DFT results

r²SCAN+rVV10 with HSE06 band edges run on chalcopyrite MgSnAs2, Li substitutional on Mg, in the growth that favours it most finished: E_f(q = 0, E_F = E_VBM) = 1.20 eV, E_f(q = -1, E_F = E_VBM) = 1.23 eV
r²SCAN with HSE06 band edges run on orthorhombic MgHf2O5 [Cmcm, orthorhombic], H interstitial finished: E(1-/1+) - E_VBM = 4.19 eV, E_CBM - E(1-/1+) = 2.26 eV
r²SCAN with HSE06 band edges run on brannerite-type MgV2O6 [C2/m], Li on Mg's site, in the growth that favours it most finished: E_f(q = +2, E_F = E_VBM) = -0.65 eV, E_f(q = -1, E_F = E_VBM) = 2.94 eV
r²SCAN with HSE06 band edges run on M-YTaO4 [C2/c], Zr on Y's site finished: PL band width W(300 K) for hole capture by the 0 state = 0.60 eV